La3NiAu3 (Imm2, orthorhombic) | r²SCAN+rVV10 | calculated band gap E_g 0.00 eV
SrLaTa2O3N3 (Cm, monoclinic), temperature: 300 | DFT-r2SCAN | r2SCAN-BTE phonon thermal conductivity at 300 K, maximised over all directions 5.04 W/mK | isotropic average of the lattice thermal conductivity tensor at 300 K without isotopic disorder (phonon Boltzmann equation, r2SCAN meta-GGA) 4.56 W/mK | four-phonon (4ph) share of scattering among the phonons responsible for heat transport at 300 K from the Peierls–Boltzmann equation in r2SCAN 8.4 % | phonon MFP at 50% of cumulative κ_L at 300 K from the Boltzmann transport equation with r2SCAN 11.7 nm | aa component of the lattice thermal conductivity tensor at 300 K (BTE with r2SCAN force constants) 4.29 W/mK | r2SCAN lattice thermal conductivity κ_L in the b direction at 300 K from the phonon Boltzmann equation 4.97 W/mK
Lu2WO6 (P2/c, monoclinic) | Boltzmann equation in r²SCAN | coherence fraction κ_C/(κ_P + κ_C) at 300 K from r2SCAN BTE calculations 9.65 % | max-to-min anisotropy ratio of the phonon thermal conductivity at 300 K from r²SCAN BTE calculations 1.30 | lowest principal lattice thermal conductivity at 300 K from the phonon Boltzmann equation with r2SCAN force constants 4.38 W/mK | mean phonon Γ/ω at 300 K (r2SCAN BTE) 1.95 % | orientationally averaged κ_lat at 300 K from r2SCAN 5.1 W/mK
CaZn2Se3 (Cc, monoclinic) | DD-RSH-CAM with spin-orbit coupling | calculated lowest direct band-to-band transition energy minus band gap in DD-RSH-CAM 0.00 eV
Mg2ZnBN3 (P63/mmc, hexagonal) | DFT-HSE06 | calculated direct band gap 2.08 eV
ScZr6N8 (Fm-3m, cubic), compare: mixture | DFT-PBEsol | V_PBEsol 12.21 Å³/atom | PBEsol formation energy -1.836 eV atom⁻¹
Sc3S2 (R-3m, rhombohedral) | DFT-r2SCAN | crystal density 3.38 g/cm3 | formation energy with respect to competing phases 8 meV/atom | E_coh per atom 5.29 eV atom⁻¹ | density of states at the Fermi level 0.56 per eV per atom
Ca4ZnO5(0 0 1) slab (I4/m, tetragonal) | DFT-r2SCAN | ionisation energy 4.35 eV
AgIn3As2Te2 (P-4m2, tetragonal) | DFT-HSE06 | total magnetic moment per atom 0.00 μB/atom
MoPt(0 0 1) slab (Pmma, orthorhombic) | DFT-r2SCAN | workfunction 5.15 eV
chalcopyrite-type LiPN2(1 0 0) slab | r²SCAN+rVV10 | surface energy γ 2.55 J/m²
BiScS3 (R3c, rhombohedral) | DFT-HSE06 | calculated band gap E_g 2.43 eV